Simulation summary

compound, symmetry, case, method, remark, result, experiment
Mn2FeNi, P4/mmm, -, PBE, -, average DOS within approximately ±0.2 eV of the Fermi level 0.910 states/eV per atom; DOS spin polarization near EF 36.89 %; largest single-site spin moment (m_max) 3.505 Bohr magnetons, -
ScLuY2O6, I-42m, -, SevenNet-l3i5+D3(BJ) (machine-learned potential), -, cell volume per atom 14.1 Å^3/atom, -
AlGa3As4, Cm, -, HSE06@PBE, -, theoretical energy gap 1.52 eV, "Ga0.75Al0.25As (alloy, F-43m): band gap = 1.81 eV (film, 300 K, direct, reflectivity)"
SnMoSe4, P2/m, -, r2SCAN, -, average DOS within approximately ±0.2 eV of the Fermi level 0.496 states/eV per atom, -
La2ScMo, Pmm2, -, LDA, -, cell volume per atom 22.9 Å^3/atom, -
Mg2AsI, R3m, -1.5% biaxial strain in the (0001) plane, HSE06@PBE, -, theoretical energy gap 1.54 eV, -
Ba2CuWO6, P4/mmm, "ordering with P4/mmm symmetry, 33% of pairs unlike", PBEsol, doubtful, average DOS within approximately ±0.4 eV of the Fermi level 0.141 states/eV per atom; relative energy vs. Fm-3m ordering 32.11 meV/atom, -
NaBiTi2O6, P4mm, -, PBEsol, doubtful: it relaxed to a cell whose proportions differ from the given one's by over 8%, cell volume per atom 12.2 Å^3/atom, -
InI, Fm-3m, -, PBEsol, -, total energy with respect to the Cmcm structure 45.37 meV/atom, -
ordered In0.5Ga0.25Al0.25Sb, R3m, -1% [11-20] uniaxial strain, PBE, -, cell volume per atom 33.1 Å^3/atom, -
ordered NiGe0.25Si0.75, R3, "-1.5% biaxial strain parallel to (11-20), zero out-of-plane strain", RPBE, -, "average DOS within approximately ±0.2 eV of the Fermi level 0.361 states/eV per atom; energy relative to the unstrained structure 6.338 meV/atom; average in-plane normal stress (+ tensile, − compressive) -5.655 GPa", -
Al2PAs, P3m1, -2.4% uniaxial strain along [0001], PBEsol, without LO-TO splitting, highest optical phonon frequency at Γ 426 cm^-1, -